Calculated properties

crystal, symmetry, case, method, vacuum work function [eV]
Rh3Ga, -, "(111) film, about 13 Å thick, with Al for the outermost Ga", r2SCAN meta-GGA, 4.93
RuNi4Al5(110), P4/mmm, 8.3 Å film, DFT (PBEsol), 4.83